CuSeO4 (P-1) / r²SCAN+U+rVV10 / modulus of elasticity in shear 34 GPa / elastic modulus 85 GPa
CdAl2S4 (cadmium aluminum sulfide) (Pnma) / r²SCAN / modulus of elasticity in shear 19 GPa / elastic modulus 50 GPa
Sc3O4F (Cmc21) / r²SCAN / modulus of elasticity in shear 59 GPa / elastic modulus 156 GPa
ThHf2N3 (thorium hafnium nitride) (P-3m1) / r²SCAN / modulus of elasticity in shear 164 GPa / elastic modulus 398 GPa
NiP2 (Pbca) / r²SCAN / modulus of elasticity in shear 114 GPa / elastic modulus 276 GPa
BaYCuSe3 (barium yttrium copper selenide) (P21/m) / r²SCAN / modulus of elasticity in shear 28 GPa / elastic modulus 70 GPa
Pb3SnO5 (lead tin oxide) (Pmc21) / r²SCAN / modulus of elasticity in shear 26 GPa / elastic modulus 61 GPa
SrCa2GeS4 (P31) / r²SCAN / modulus of elasticity in shear 29 GPa / elastic modulus 73 GPa
LiCrF6 (lithium chromium fluoride) (R-3) / r²SCAN+U+rVV10 / modulus of elasticity in shear 24 GPa / elastic modulus 55 GPa
Mg4Rh6GaP6 (magnesium rhodium gallium phosphide) (Im-3m) / GGA-PBEsol / modulus of elasticity in shear 54 GPa / elastic modulus 142 GPa
Ta4Nb4NiBeSi2 (P4) / r²SCAN / modulus of elasticity in shear 133 GPa / elastic modulus 330 GPa
Bi2Ga4O9 (Pbam) / r²SCAN / modulus of elasticity in shear 57 GPa / elastic modulus 145 GPa
Th-Co compound ThCo (I41/amd) / r²SCAN+rVV10 / modulus of elasticity in shear 18 GPa / elastic modulus 52 GPa
SrScSb (strontium scandium antimonide) (I4/mmm) / r²SCAN / modulus of elasticity in shear 29 GPa / elastic modulus 73 GPa
Ra4TiO6 (radium titanium oxide) (C2/m) / r²SCAN / modulus of elasticity in shear 35 GPa / elastic modulus 90 GPa
MoCd7As16 (molybdenum cadmium arsenide) (I222) / r²SCAN / modulus of elasticity in shear 17 GPa / elastic modulus 46 GPa